DFT results

HfAgGe2(100) surface (P4/nmm, tetragonal), 7.7 Å film by hybrid DFT (HSE06) -> computed energy gap 0.00 eV